amorphous 1:3:6 indium-gallium-zinc oxide, O atom (bonded to 1 In and 2 Zn; 3.31 Å from the defect) at interstitial H (charge +1; as a hydroxyl; nearest metals Zn at 2.5 Å, Zn at 2.5 Å, Zn at 2.6 Å, Ga at 3.1 Å and In at 3.6 Å) by r2SCAN (remark: such values missed their lab check; a learned potential made the glass; includes a lasting rearrangement of the glass) -> quadrupole coupling C_Q of ¹⁷O 4.72 MHz, field-gradient asymmetry η 0.37
gallium zinc oxide (amorphous, 5 Ga per 1 Zn), O atom (bonded to 3 Ga at 1.89 to 1.94 Å) (the higher in coupling of 2 such), defect-free, melt-quenched sample 6 by HSE06 on r2SCAN geometries (remark: such values missed their lab check; a learned potential made the glass) -> quadrupole coupling C_Q of ¹⁷O 7.02 MHz
indium zinc oxide (amorphous, 1 In per 2 Zn), O atom (bonded to 1 In and 2 Zn at 1.88 to 2.10 Å), defect-free, melt-quenched sample 4 by HSE06 on r2SCAN geometries (remark: such values missed their lab check; a learned potential made the glass) -> quadrupole coupling C_Q of ¹⁷O 3.11 MHz
amorphous In-Ga oxide (In:Ga = 2:1), O atom (bonded to 4 In; 3.52 Å from the defect) at an O vacancy (charge 0; the missing O was bonded to 2 In and 1 Ga; nearest metals In at 1.6 Å, Ga at 1.7 Å, In at 2.6 Å, In at 3.3 Å and In at 3.6 Å) by r2SCAN (remark: such values missed their lab check; a learned potential made the glass) -> quadrupole coupling C_Q of ¹⁷O -2.81 MHz, field-gradient asymmetry η 0.71
gallium zinc oxide (amorphous, 1 Ga per 2 Zn), O atom (bonded to 2 Ga and 2 Zn; 3.25 Å from the defect) at an O vacancy (charge +2; the missing O was bonded to 1 Ga and 3 Zn; nearest metals Ga at 1.8 Å, Zn at 2.2 Å, Zn at 2.3 Å, Zn at 2.3 Å and Zn at 3.1 Å) by HSE06 on r2SCAN geometries (remark: such values missed their lab check; a learned potential made the glass) -> quadrupole coupling C_Q of ¹⁷O -2.90 MHz
amorphous 2:3:1 indium-gallium-zinc oxide, O atom (bonded to 3 Ga; 3.49 Å from the defect) at an O vacancy holding one H (charge -1; as H on metal; the missing O was bonded to 1 In, 2 Ga and 1 Zn; nearest metals In at 1.6 Å, Ga at 2.0 Å, Ga at 2.1 Å, Zn at 2.7 Å and Ga at 3.5 Å) by r2SCAN (remark: such values missed their lab check; a learned potential made the glass; it may ionize in a larger cell; metals trap two of the electrons, and in HSE06 such forms are almost never as stable as charge +1) -> quadrupole coupling C_Q of ¹⁷O 4.89 MHz, field-gradient asymmetry η 0.38
indium zinc oxide (amorphous, 2 In per 1 Zn), O atom (bonded to 3 In and 1 Zn; 2.97 Å from the defect) at interstitial H (charge -1; as a hydroxyl; nearest metals In at 2.4 Å, In at 2.5 Å, In at 2.6 Å, Zn at 2.6 Å and In at 2.9 Å) by LAK on r2SCAN geometries (remark: such values missed their lab check; a learned potential made the glass; the structure isn't a minimum in HSE06; it may ionize in a larger cell; metals trap two of the electrons, and in HSE06 such forms are almost never as stable as charge +1; includes a lasting rearrangement of the glass; the sign means little, as η is near 1) -> quadrupole coupling C_Q of ¹⁷O 1.73 MHz
amorphous In-Ga oxide (In:Ga = 1:2), O atom (neighbours Ga at 1.87 Å (which has 5 O), Ga at 1.88 Å (5 O), In at 2.07 Å (6 O); 3.24 Å from the defect) at an O vacancy holding one H (charge +1; as H on metal; the missing O was bonded to 2 In and 1 Ga; nearest metals Ga at 1.9 Å, In at 2.7 Å, Ga at 3.0 Å, Ga at 3.2 Å and In at 3.2 Å) by HSE06 on r2SCAN geometries (remark: such values missed their lab check; a learned potential made the glass) -> quadrupole coupling C_Q of ¹⁷O 4.52 MHz, field-gradient asymmetry η 0.38